Simulation summary

HSE06 run on K2S2O5 (No. 11), (010) slab, thickness t = 6.1 Å finished: surface energy per unit area = 0.26 J/m^2
MACE-MPA-0 (machine-learned potential) run on ScCu2Zn10 (P-1), neutral C interstitial, 26-atom cell, from the pure elements finished: defect formation energy = 1.93 eV
EV93 run on PuH3 (No. 164), substitutional Hf impurity at the Pu site, 1/12 substitution finished: density of states within about 0.4 eV of the Fermi energy = 0.701 states/eV per atom, spin polarization P close to the Fermi level = 6.78 %, total spin magnetic moment of the cell = 4.546 μB, max. atomic spin moment ms = 5.026 μB
r²SCAN run on ZrHf2Sc3N6 (No. 12), neutral Sc-on-Hf antisite, relative to the pure elements, supercell of 36 atoms (remark: doubtful) finished: defect formation energy = -0.68 eV
HSE12 run on CaZnGa3 (I-4m2), (100) surface, 4.2 Å film (remark: doubtful: it includes the strain energy of another functional's geometry) finished: surface energy per unit area = 0.91 J/m^2
HSE06 run on HfGe (No. 63) finished: density of states within about 0.2 eV of the Fermi energy = 0.278 states/eV per atom, mean magnitude of the group velocity on the Fermi surface = 4.836 10⁵ m/s
r2SCAN+rVV10 run on BiAu2Y2 (No. 127) finished: density of states within about 0.2 eV of the Fermi energy = 0.486 states/eV per atom
N12 run on GaPd12Sb3 (No. 123), neutral Ga-on-Pd antisite (site 1 of 5), relative to the pure elements, supercell of 32 atoms (remark: doubtful: it includes the strain energy of another functional's geometry) finished: defect formation energy = -0.25 eV
HISS run on TaAl2 (Pnma) finished: density of states within about 0.4 eV of the Fermi energy = 0.301 states/eV per atom
r2SCAN+rVV10 run on CoNa3O2 (No. 136), substitutional Mg impurity at the Na site (11-fold site), 1/24 substitution finished: total spin magnetic moment of the cell = 17 μB, max. atomic spin moment ms = 1.844 μB
LDA run on Si4C (I41/amd) finished: calculated band gap = 0.00 eV; vs experiment: Si0.8C0.2 (alloy, amorphous): band gap 2.0 eV (film, plasma-deposited from SiH4 and C2H4)
PET-OMAD-S (machine-learned potential) run on In3Hf2Mg (No. 65) finished: incompressibility = 84 GPa
GGA-PBEsol run on Sc4GeCBi (No. 11), substitutional Sb impurity at the Bi site, 1/4 substitution finished: ΔE_sub = -0.58 eV
PBEsol+SOC run on OsCoF6 (No. 148) (remark: doubtful: the moment doesn't fit the electron count, so bands are partly filled on this k-mesh) finished: max. atomic spin moment ms = 2.600 μB, highest atom-resolved orbital moment mL in absolute value = 0.193 μB
r²SCAN run on NbZrSe4 (No. 10), 2D sheet, 2-layer stack finished: density of states within about 0.2 eV of the Fermi energy = 0.435 states/eV per atom
r2SCAN+SOC run on ZrRuSi (Cc), neutral Si vacancy (next to 3 Ru and 6 Zr), 36-atom cell, from the pure elements (remark: doubtful: it includes the strain energy of another functional's geometry) finished: defect formation energy = 3.90 eV
PET-MAD-S 1.6 (machine-learned potential) run on ZnRhRuV (No. 216), substitutional Ti impurity at the vanadium site, 1/8 substitution finished: ΔE_sub = -1.01 eV
vdW-DF2 run on Ag5Pt3 (No. 166), neutral Ag vacancy (site 3 of 3), Pt-rich limit, 32-atom supercell (remark: doubtful: it includes the strain energy of another functional's geometry) finished: defect formation energy = -0.50 eV
HSE06 run on Al4GaSb5 (No. 119) finished: heat of formation = -0.28 eV/atom
r²SCAN run on CrMgF6 (No. 149) (remark: doubtful) finished: calculated maximum gap around the Fermi energy = 1.533 eV, calculated E_gap (HOMO-LUMO) = 0.534 eV
r2SCAN+SOC run on Ir2RuW3 (No. 123) finished: density of states within about 0.2 eV of the Fermi energy = 0.615 states/eV per atom
GGA-PBEsol run on wolframite-type NbGaO4, (010) slab, thickness t = 11.1 Å finished: surface energy per unit area = 1.15 J/m^2
r²SCAN run on AlMg3Ba2Ge4 (No. 115), substitutional As impurity at the Ge site (site 1 of 3), doped with 5% arsenic (remark: doubtful: the cells may differ in a second way, such as a distortion that only some of them made, so their differences needn't come from the stated change) finished: density of states within about 0.4 eV of the Fermi energy = 0.193 states/eV per atom
GGA-PBEsol run on In2AcRbBr6 (No. 146), substitutional Zn impurity at the In site (site 1 of 2), 1/6 substitution finished: ΔE_sub = 1.44 eV